r2SCAN shifted to the HSE06 gap gives CsBiO3 (No. 148) a calculated absorption onset relative to the band gap of 0.28 eV, a direct absorption onset at α = 10 μm⁻¹ of 3.11 eV, a linear absorption coefficient (direct transitions, 589 nm) of 0.00 per μm and a limiting efficiency of a 0.5-micrometre-thick solar cell based on the direct absorption spectrum of 8.2 %.

r2SCAN+rVV10 shifted to the HSE06 gap gives K5AuO2Te (P4/mmm) a calculated absorption onset relative to the band gap of 0.55 eV, a direct absorption onset at α = 10 μm⁻¹ of 4.03 eV, a linear absorption coefficient (direct transitions, 589 nm) of 0.00 per μm and a limiting efficiency of a 0.5-micrometre-thick solar cell based on the direct absorption spectrum of 3.8 %.

r2SCAN+rVV10 shifted to the HSE06 gap predicts that CsBeVSe3 (No. 63) has a calculated absorption onset relative to the band gap of 0.09 eV, a direct absorption onset at α = 10 μm⁻¹ of 1.43 eV, a linear absorption coefficient (direct transitions, 589 nm) of 4.7 per μm and a limiting efficiency of a 0.5-micrometre-thick solar cell based on the direct absorption spectrum of 30.6 %.

r2SCAN+U shifted to the HSE06 gap predicts that RbCeScCl6 (No. 15) has a calculated absorption onset relative to the band gap of 0.06 eV, a direct absorption onset at α = 10 μm⁻¹ of 1.47 eV, a linear absorption coefficient (direct transitions, 589 nm) of 0.71 per μm and a limiting efficiency of a 0.5-micrometre-thick solar cell based on the direct absorption spectrum of 22.3 %.